Simulation summary

orthorhombic Mg2PdO3 in Immm (on the lattice of Mg2NiO3) was studied in r2SCAN (remark: doubtful: a missing or small moment may come from starting with too little spin, or none), where its average DOS within approximately ±0.4 eV of the Fermi level equals 0.441 states/eV per atom.

orthorhombic C2N2O in Cmce was studied in r2SCAN+D4, where its volume equals 17.2 Å3/atom.

Within GFN1-xTB (tight binding), orthorhombic B4AlP3As2 in Imm2 (remark: without LO-TO splitting) is found to have a top zone-centre optical mode of 686 cm⁻¹.

orthorhombic Zr2Ti2Fe2As3 in Amm2 was studied in PBEsol+DMFT, where its largest long-lived d-shell local moment in the paramagnetic state equals 0.566 μ_B, its max. d-shell μ_inst equals 1.851 μ_B and its ratio of the quasiparticle effective mass to the band mass equals 1.457.

Within PBEsol, gallium antimonide is found to have a volume of 28.5 Å3/atom.

Within r2SCAN-L, monoclinic CaMg5Se6 in C2/m is found to have a calculated band gap of 2.64 eV.

Within HISS+SOC, rhombohedral TaTiCo3Cu in R3m (+2.4% uniaxial strain along [0001]) is found to have an average DOS within approximately ±0.2 eV of the Fermi level of 0.551 states/eV per atom, an energy relative to the unstrained structure of 6.469 meV per atom and a σ (uniaxial, tension positive) of 6.575 GPa.

Within HSE06, Ba3ZnSe4 in R-3c (-0.8% uniaxial strain along [0001]) is found to have a calculated band gap of 2.70 eV.

triclinic Cr2VNb2N5 in P1 (P1 order) was studied in MACE-MPA-0 (machine-learned potential), where its Hill shear modulus equals 76.10 GPa, its polycrystalline Young's modulus (Hill) equals 203.7 GPa, its ω_max(Γ) of the simulation cell equals 546.0 cm⁻¹, its energy difference ΔE with respect to the C2/m ordered configuration equals -16.98 meV per atom, its Poisson's ratio from the Hill-averaged bulk and shear moduli equals 0.339 and its polycrystalline longitudinal sound velocity equals 6.615 km/s.

Within r2SCAN, ScTaFeGe2 in C2/m (on the lattice of ScZrFeGe2) is found to have a θ_D from elastic constants of 348.9 K.

Within r2SCAN, monoclinic CdC2N2S2 in C2/c is found to have a volume of 19.0 Å3/atom.

tetragonal NpRh2Ge2 in I4/mmm (+1.5% uniaxial strain along [001]) was studied in HSE06, where its average DOS within approximately ±0.2 eV of the Fermi level equals 0.335 states/eV per atom, its spin polarization near E_F equals 6.43 % and its maximum site-projected spin moment equals 3.811 μ_B.

trigonal PtTl2F6 in P-3m1 (-3% uniaxial strain along [1-100]) was studied in PET-OMat-S (machine-learned potential), where its energy relative to the unstrained structure equals 0.965 meV per atom and its σ (uniaxial, tension positive) equals -0.531 GPa.

Within PBEsol+DMFT, thortveitite-type manganese pyrophosphate in C2/m is found to have a calculated band gap of 5.29 eV.

SnCd4S2Te3 in I4mm was studied in PET-OMAD-S (machine-learned potential), where its volume equals 25.1 Å3/atom.

Within optB86b-vdW, trigonal Zr3TiC2Sn2 in P3m1 (+3.6% uniaxial strain along [11-20]) is found to have a calculated band gap of 0.00 eV.